Calculated properties

Calculations on the reaction O-H* + Hf(NMe2)4 → O-Hf(NMe2)3* + HNMe2 (Hf(NMe2)4 = tetrakis(dimethylamido)hafnium) at a full inhibitor layer of pivalic acid (bound by tBuCOOH + OH* → C5H9O2* + H2O; 2.8 per nm²), less one molecule per cell, on a-SiO2 with an OH site density of 4.1 sites/nm² (in-plane cell area 1.45 nm², pressure of the gas 10 Pa) with transition-state theory on optB88-vdW//r2SCAN+rVV10 (remark: not checked against measurements; from a constrained structure, not a true saddle; one patch of a glass that a learned potential made; the slab has a lower form; the true top may be higher; with estimated vibrations) yield an Arrhenius Ea of the reaction from the adsorbed state at 250 °C of 0.43 eV, a log10 k_fwd (k_fwd in s⁻¹, adsorbed reactant) at 250 °C of 5.8, a log10 of the rate constant of the reverse reaction in s⁻¹ at 250 °C of -0.4 and a log10 of the reactive sticking probability at 250 °C of -1.7. With transition-state theory on rev-vdW-DF2//r2SCAN+rVV10, we obtain for the reaction [C2H4S2]H* + MoCl5 → [C2H4S2]MoCl4* + HCl at a full inhibitor layer of 1,2-ethanedithiol (bound by ethanedithiol + NH2* → C2H5S2* + NH3; 3.4 per nm²), less one molecule per cell, on a-Si3N4 with 4.3 NH2/nm² and 4.3 NH/nm² (in-plane cell area 1.16 nm², pressure of the gas 10 Pa) (remark: not checked against measurements; its edge-sharing tetrahedra may be unusually reactive; one patch of a glass that a learned potential made; the reference layer relaxed to a lower form; the slab has a lower form; with estimated vibrations) an Arrhenius Ea of the reaction from the adsorbed state at 400 °C of 0.68 eV, a log10 k_fwd (k_fwd in s⁻¹, adsorbed reactant) at 400 °C of 8.1, a log10 of the rate constant of the reverse reaction in s⁻¹ at 400 °C of 10.1 and a log10 of the reactive sticking probability at 400 °C of -1.0.